compound & space group & case & method & refractive index at 589 nm with excitons \\
\hline
wurtzite magnesium telluride & P63mc, no. 186 & +5.4% [1-100]/[11-20] shear strain & HSE06+BSE & 2.751 \\